Calculated properties

monoclinic HfO2 (P21/c), interstitial Ni, net spin 1 μB at charge -1 and 0 μB at charge -2 by r2SCAN (remark: one charge is never the lowest (negative U); one vibration describes it poorly; such barriers missed their lab check, and real ones can be far lower) -> classical barrier for electron capture at charge state -1 (configuration-coordinate diagram) 0.25 eV
hexagonal La2O3 (P-3m1), Al on La's site next to Y on La's site, charge -1, spin 1/2, about Cs symmetry, nucleus: La with 7 O at 2.34 to 2.74 Å, 3.98 Å from the atom with the most spin, mean of 2 alike by r2SCAN on HSE06 geometries (remark: the isotropic part lacks core polarization) -> A_iso(¹³⁹La) 20.2 MHz, ¹³⁹La dipolar hyperfine term A_dip (A∥ = A_iso + 2A_dip) -0.42 MHz